First-principles data

[rSCAN] intermetallic Rh2CuSn in Fm-3m, using the Rh2CuGe cell parameters: DOS near E_F (about ±0.2 eV) = 0.329 states/eV per atom, Fermi-surface average of v_F = 5.992 10⁵ m/s